Simulation summary

Q: What does RPBE//rev-vdW-DF2 give for the reaction Ti(CH3CH(CH2)CH3)(N(CH3)2)2Cl* → Ti(N(CH3)2)2Cl* + CH3CH(CH2)CH3* on Al-terminated γ-TiAl(110) (remark: may include the slab's own magnetism; the program warned about an electronic state)?
A: The energy barrier for the surface reaction from the adsorbed initial state is 0.31 eV.

Task: estimate the HSE06-D3(BJ)//r2SCAN+rVV10 with a ωB97M-V cluster correction result for the reaction SiH3(g) + H* → SiH4(g) (abstraction by a radical) at a surface Si atom at a step's edge on H-terminated Si(001)-(2×1) with nonrebonded SB steps (4.73 nm² cell) (remark: not checked against measurements; the surface has already gained unpaired spins).
Answer: adsorption energy of the reactant before it reacts (negative values mean binding) -0.37 eV

Task: estimate the r²SCAN result for chlorine at the Σ7 (321)[-111] symmetric tilt grain boundary in fcc copper (one solute atom per 0.96 nm²) (remark: not checked against measurements).
Answer: FS segregation energy with the solute in its most stable site on either fracture surface, substitutional site in bulk Cu as zero (negative = bound) -4.08 eV

Q: What does ωB97X-D3(BJ) give for gaseous PdCp (name: (cyclopentadienyl)palladium) (remark: a structure keeps a stray imaginary mode)?
A: The shortest centre–ligand Pd–C bond distance is 2.303 Å and the longest Pd(center)–C(ligand) distance is 2.383 Å.

Task: estimate the LAK + Boltzmann transport with a constant mean free path result for tetragonal N3Nb4 (r2SCAN structure) (remark: the same calculation in r2SCAN missed its lab check; a component's sign depends on the scattering that is assumed).
Answer: normal Hall coefficient at 295 K (low field along a, negative for n-type conduction) 0.346 ×10⁻¹⁰ m³/C, weak-field ordinary Hall constant at 295 K for a c-axis field (positive if hole-like) -0.199 ×10⁻¹⁰ m³/C and 295 K ordinary Hall coeff. (low field, avg. over directions, − for electrons, + for holes) 0.164 ×10⁻¹⁰ m³/C

Task: estimate the transition-state theory on ωB97M-V//PBE0-D3(BJ) result for the gas-phase reaction SiH3(OH) → SiH2 + H2O (remark: not checked against measurements).
Answer: lg(k∞/s⁻¹) at T = 200 °C -22.9, lg(k∞/s⁻¹) at T = 300 °C -16.6 and lg(k∞/s⁻¹) at T = 400 °C -12.1

Task: estimate the non-spin-polarized r2SCAN+rVV10//rev-vdW-DF2 in VASP result for the reaction CH3NH2* → CH3NH* + H* on NbSi2(10-12) (remark: the same calculation in rev-vdW-DF2 missed its lab check; these minima needn't be the lowest).
Answer: activation barrier of the forward step, referenced to the local minimum just before the saddle point 0.951 eV and intrinsic reverse barrier from the local minimum adjoining the transition state on the product side 0.698 eV

Task: estimate the HSE06-D3(BJ)//r2SCAN+rVV10 result for the etch reaction GaF3(s) + NH3(g) → GaF3(NH3)(g) of GaF3 (bulk) (R-3c) (remark: only r2SCAN+rVV10 has a lab check's verdict).
Answer: net reaction energy per atom removed 0.87 eV

Q: What does transition-state theory on r2SCAN+rVV10 (no better than guessing on published processes) give for the initial uptake of tricarbonyl(2,3-dimethylbutadiene)ruthenium after the inhibitor trimethoxy(propyl)silane (100 Pa; a layer with a one-molecule gap in each cell wherever it stays) on Ru(0001) (bare) versus SiOCH, represented by methylated amorphous SiO2 with 2.8 Si–CH3 and 1.4 OH per nm² (precursor at 10 Pa) (remark: this method missed its lab check on sticking probabilities; first steps on ideal surfaces, not a film's selectivity; one patch of a glass that a learned potential made; the slab may have a lower form; this approach missed its lab check on selectivity; uptake on Ru(0001) is rough; uptake on SiOCH may be too low)?
A: The orders of magnitude by which uptake on Ru(0001) is faster than on SiOCH at 150 °C is 13.3.

Q: What does r²SCAN give for GeLiZn (P-6m2)?
A: The a-axis length is 4.230 Å and the c lattice constant is 9.343 Å.
Experiment gives it a = 4.277, c = 9.365 Å (single crystal, single-crystal X-ray diffraction).

Q: What does RPBE on r2SCAN geometries give for interstitially incorporated Cu in amorphous ZrB2 (relaxed from the largest voids, mean over sites) (remark: not checked against measurements; a learned potential made the glass)?
A: The solution energy relative to bulk Cu is 0.17 eV.

Task: estimate the LAK on r2SCAN geometries result for a Zn atom (bonded to 4 O; 3.71 Å from the defect) at an O vacancy (charge 0; the missing O was bonded to 3 In and 1 Zn; nearest metals In at 1.5 Å, In at 2.0 Å, In at 2.4 Å, Zn at 2.5 Å and Zn at 3.1 Å) in InGaZnO4 in the amorphous phase (remark: such values missed their lab check; a learned potential made the glass).
Answer: C_Q (e²qQ/h) of ⁶⁷Zn 21.6 MHz